Simulation summary

| Formula | Symmetry | Method | Vibrational Helmholtz free energy at 50 K [meV atom⁻¹] | Vibrational Helmholtz free energy at 100 K [meV atom⁻¹] | Vibrational Helmholtz free energy at 200 K [meV atom⁻¹] | Vibrational Helmholtz free energy at 298 K [meV atom⁻¹] | Vibrational Helmholtz free energy at 600 K [meV atom⁻¹] | Vibrational Helmholtz free energy at 1000 K [meV atom⁻¹] |
|---|---|---|---|---|---|---|---|---|
| KAg2PS4 | I-42m | DFT (r2SCAN) | 35 | 30 | 7 | -26 | -167 | -413 |
| RuLaSi2 | P21/m, no. 11 | DFT (r2SCAN) | 40 | 38 | 23 | -1 | -117 | -330 |
| Mg2SrF6 | P-31m, no. 162 | DFT (r2SCAN) | 53 | 51 | 40 | 21 | -78 | -266 |
| KFeH2P2O6 | P63mc, no. 186 | r2SCAN+U | 114 | 112 | 103 | 88 | 12 | -136 |
| InCdBr3 | Pnma, no. 62 | r2SCAN+rVV10 | 13 | 3 | -32 | -80 | -271 | -583 |
| BiMn2O6P | Pnma, no. 62 | r2SCAN+U | 71 | 69 | 58 | 39 | -53 | -229 |
| KLi6IrO6 | R-3m | DFT (r2SCAN) | 75 | 74 | 68 | 55 | -18 | -170 |
| Ag3AsF12 | P-1, no. 2 | DFT (r2SCAN) | 51 | 47 | 31 | 7 | -108 | -316 |